Computed values

Crystal	Case	Method	Remark	Result
gaseous InH3(PMe3)	name: trihydrido(trimethylphosphine)indium	B2GP-PLYP-D3(BJ)//ωB97X-D3(BJ)	not checked against measurements; the ion is at best metastable	anion vertical detachment energy (the anion is in loosely held pieces) 1.38 eV
gas-phase dissociative ionization e⁻ + AlMe2Br → AlMeBr⁺ + CH3 + 2 e⁻	-	ωB97M-V//ωB97X-D3(BJ)	not checked against measurements	thermochemical threshold energy at 0 K 10.34 eV